First-principles data

Q: What does r2SCAN give for Hf4C3N in Pm-3m?
A: The intrinsic resistivity at 300 K is 14.1 uOhm cm.

Q: What does r2SCAN's bands fitted to HSE06's (with spin-orbit coupling) give for carbon dioxide in P42/mnm (temperature: 300, bands: hse06, carriers: electrons, doping: 19)?
A: The Eg of the adopted band structure in HSE06 with spin-orbit interaction is 8.40 eV.

Q: What does Boltzmann equation in r2SCAN+rVV10 give for Ag3AuGa4Te8 in Pc?
A: The coherence fraction κC/(κP + κC) at 300 K from r2SCAN BTE calculations is 37.28 %, the r2SCAN Boltzmann-transport lattice thermal conductivity anisotropy (highest/lowest direction) at 300 K is 1.23, the worst-direction phonon thermal conductivity kph at 300 K (Boltzmann transport, r2SCAN) is 0.36 W/(m·K), the mean ratio of phonon line width to phonon frequency at 300 K (DFT-BTE, r2SCAN) is 6.18 % and the average κ_lat (r2SCAN+vdW, 300 K) is 0.40 W/(m·K).

Q: What does r2SCAN give for Mo8O15N in P-1?
A: The width of the energy window where the principal components of Re ε differ in sign is 0.00 eV, the C* value in CIELAB colour space is 13, the L* is 52, the a* is 13, the b* is 0.0 and the minimum plasma frequency over polarization directions is 1.66 eV.